Computed values

Compound, Space group, Method, Result
Zr2Pt9Ge, P4/mmm, r2SCAN, plasma frequency 1.72 eV; rms Fermi velocity 2.75 ×10⁵ m/s; resistivity times mean free path 48.7 ×10⁻¹⁶ Ω m²; lowest plasma frequency 1.43 eV; highest plasma frequency 1.85 eV; resistivity times mean free path along best axis 43.5 ×10⁻¹⁶ Ω m²
Mg2In6Ga, C2/m, r2SCAN, shear modulus 7.4 GPa; Young's modulus 21.0 GPa; Poisson ratio 0.42; density 6.30 g/cm³; hydrostatic bulk modulus 45.7 GPa; universal anisotropy index 1.1
RhSc₂Si₂, C2/m, r2SCAN, interband ε2 (0.5 eV) 47; interband ε2 (0.75 eV) 33; interband ε2 (1 eV) 24; interband ε2 (1.25 eV) 23; interband ε2 (1.5 eV) 22; interband ε2 (2 eV) 16
Na₂O₇Ru₂, C2/m, r2SCAN shifted to the HSE06 gap, refractive index at long wavelengths 2.29; electronic permittivity 5.24; refractive index at 589 nm 2.70; birefringence at long wavelengths 0.615; birefringence at 589 nm 1.278; onset of direct absorption at 1 per μm 2.35 eV